Calculated properties

With r2SCAN+rVV10 with HSE06 band edges, we obtain for Pnma TlF$_3$(010) on a Pnma Mg$_2$SiO$_4$(100) substrate a valence band lineup (TlF$_3$ measured from Mg$_2$SiO$_4$) of -2.61 eV and a conduction band lineup (TlF$_3$ measured from Mg$_2$SiO$_4$) of -6.15 eV. With dielectric-dependent PBE0, we obtain for 1L WS$_2$ with an a-Sc$_{0.7}$Zn$_{0.3}$O$_{1.35}$ overlayer (remark: a learned potential made the glass; this method failed its lab check) a calculated E$_g$,ins of 5.223 eV.